Formula & Space group & Case & Method & Remark & Result & experiment \\
\hline
HfSTe & P3m1, no. 156 & - & PBE+D3(BJ) & - & lattice constant a 3.734 angstrom; c lattice constant 6.242 angstrom; ρ 7.449 g cm⁻³; nearest-neighbor distance averaged over all atoms 2.647 angstrom; average spacing between adjacent layers 6.242 angstrom & - \\
Cu$_2$Al$_3$ & P$\bar{3}$m1, no. 164 & In on the Cu site, substituted fraction x = 1/12 & rVV10 & - & density of states N(E) averaged over approximately E$_F$ ± 0.4 eV 0.314 states/eV per atom & - \\
InSbTe3 & R3m & neutral Sb interstitial, 35-atom cell & PBE+D3(BJ) & - & greatest distance moved by any host atom 0.451 angstrom & - \\
TiSiO$_4$ & Pmc2$_1$, no. 26 & - & rigid-ion Morse (force field) & - & bulk modulus B 24 GPa & - \\
In3P2Sb & Pm & - & GGA-PBEsol & - & average distance between Sb and its 4 nearest neighbours 2.770 angstrom & - \\
(10$\bar{1}$0)-oriented CrFe$_2$ surface & P$\bar{3}$m1, no. 164 & 13.7-Å-thick slab & vdW-DF & - & magnetic moment 1.25 μB per atom & - \\
NiGe & - & (001)-oriented film, about 12 Å thick, with silicon in place of the outermost germanium & GGA-PBE & - & work function Φ 4.32 eV & - \\
Cs$_4$IrPtF$_{12}$ & P$\bar{3}$m1, no. 164 & neutral interstitial H atom, 36-atom supercell, referenced to the pure elements & MACE-MPA-0 (machine-learned potential) & - & E$_f$ -0.34 eV & - \\
CrSi & P2$_1$3, no. 198 & - & revTPSS & - & density of states N(E) averaged over approximately E$_F$ ± 0.4 eV 0.975 states/eV per atom & - \\
GeSb2Se2Te2 & R3m & - & GGA-PBEsol & - & calculated largest energy gap near the Fermi level 0.395 eV; calculated occupied-unoccupied gap 0.395 eV & - \\
Y$_2$TaNbO$_8$ & C2, no. 5 & neutral O self-interstitial, 24-site supercell & GGA-PBEsol & - & calculated largest energy gap near the Fermi level 3.250 eV; calculated occupied-unoccupied gap 3.250 eV & - \\
Pb$_2$ScTaO$_6$ & Amm2, no. 38 & neutral antisite Ta on the Pb sublattice, 30-site supercell & r²SCAN & doubtful: the moment doesn't fit the electron count, so bands are partly filled on this k-mesh & M$_{tot}$ per cell 0.777 μ_B; maximum atom-resolved spin moment 0.210 μ_B & - \\
Pt$_3$TeSe$_5$ & Cm, no. 8 & neutral antisite Te on the Pt sublattice (next to 5 Se and 1 Te), 27-site supercell & DFT-LDA & - & density of states N(E) averaged over approximately E$_F$ ± 0.4 eV 0.329 states/eV per atom & - \\
2H-WSe$_2$ & - & As on the Se site, +4.5% biaxial strain in the (0001) plane, 1/16 doping & PBE+D3(BJ) & doubtful & M$_{tot}$ per cell 0.094 μ_B; maximum atom-resolved spin moment 0.012 μ_B & - \\
Sn2GeSiO8 & C2 & - & DFT-LDA & - & calculated VBM–CBM gap 2.55 eV & - \\
LuScGe2O7 & C2 & - & vdW-DF & doubtful: it includes the strain energy of another functional's geometry & formation energy from the elements -2.61 eV atom⁻¹ & - \\
θ-Al$_2$O$_3$ & C2/m, no. 12 & neutral interstitial F atom, 30-site supercell & GGA-PBE & - & M$_{tot}$ per cell 0.999 μ_B; maximum atom-resolved spin moment 0.213 μ_B & - \\
Zr$_3$CuAu$_3$Pb$_2$ & P$\bar{6}$2m, no. 189 & - & GGA-PBEsol & - & formation energy from the elements -0.25 eV atom⁻¹ & - \\
NaCuAs & P63/mmc & - & revPBE & doubtful & density of states N(E) averaged over approximately E$_F$ ± 0.4 eV 0.496 states/eV per atom & - \\
NbMoAl$_{10}$ & R$\bar{3}$, no. 148 & neutral Mo vacancy, 48-site supercell & GGA-PBEsol & - & density of states N(E) averaged over approximately E$_F$ ± 0.4 eV 0.274 states/eV per atom & - \\
β-Ga$_2$Se$_3$ & - & neutral Ga vacancy (site 1 of 2), 30-site supercell & GGA-PBEsol & doubtful: the moment doesn't fit the electron count, so bands are partly filled on this k-mesh & M$_{tot}$ per cell 0.790 μ_B; maximum atom-resolved spin moment 0.090 μ_B & - \\
(100)-oriented ordered Sc$_{0.75}$In$_{0.25}$N surface & I4/mmm, no. 139 & 11.3-Å-thick slab & HSE03 & - & calculated minimum direct energy gap 2.090 eV & - \\
(111)-oriented Ba$_2$Si surface & Fm$\bar{3}$m, no. 225 & 13.9-Å-thick slab & HSE & - & calculated VBM–CBM gap 0.54 eV & - \\
Mg2Pb & Fm-3m & (111) surface, 15.9 Å film & GGA-PBEsol & - & work function Φ 3.32 eV & - \\
IrPtSi$_2$ & P2$_1$/m, no. 11 & - & GGA-PBEsol & - & formation energy from the elements -0.79 eV atom⁻¹ & - \\
(110)-oriented CaF2-type CoSi$_2$ surface & - & 9.4-Å-thick slab & GGA-PBEsol & - & work function Φ 4.97 eV & CoSi2 (Fm-3m): work function 4.4 eV \\
Co3Ni2Si10 & C2/m & neutral Si vacancy (site 2 of 5), 45-atom cell, from the pure elements & r²SCAN & - & E$_f$ 2.14 eV & - \\
HfO2 & Pca21 & N substituting for O (3-fold site), 12.5% N & HSE06@PBE & - & calculated largest energy gap near the Fermi level 2.588 eV; calculated occupied-unoccupied gap 2.197 eV; M$_{tot}$ per cell 1 μ_B; maximum atom-resolved spin moment 0.268 μ_B & undoped HfO2 (monoclinic, P21/c): band gap 5.8 eV \\
(110)-oriented AgCuZn$_2$ surface & P4/mmm, no. 123 & 8.5-Å-thick slab & GGA-PBE & - & nearest-neighbor distance averaged over all atoms 2.591 angstrom; slab thickness between the outermost nuclei 6.451 angstrom; shortest nearest-neighbor distance 2.511 angstrom & - \\
GeSi$_6$ & P1, no. 1 & Sn on the Ge site (site 1 of 2), substituted fraction x = 1/4 & PET-OMat-S (machine-learned potential) & - & substitutional energy 0.49 eV & - \\
(110)-oriented ZrTi$_2$N$_2$O surface & I4mm, no. 107 & 4.4-Å-thick slab & GGA-PBE & - & work function Φ 2.39 eV & - \\
(010)-oriented TiIrSi$_2$ surface & Pmc2$_1$, no. 26 & 14.0-Å-thick slab & r²SCAN & - & work function Φ 4.75 eV & - \\